First-principles data

SevenNet-0 (machine-learned potential) run on Ru5Ni3 [Cmmm] (remark: without LO-TO splitting) finished: highest zone-center phonon = 243 cm⁻¹
r²SCAN run on MgTiGa₂ [No. 123] finished: elastic Debye temperature = 459.5 K